Computed values

With PET-OMAD-S+D3(BJ) (machine-learned potential), we obtain for CsBa2AsBr2 (P-6m2) (remark: without LO-TO splitting) a maximum zone-center phonon frequency (no LO-TO splitting) of 178 cm⁻¹.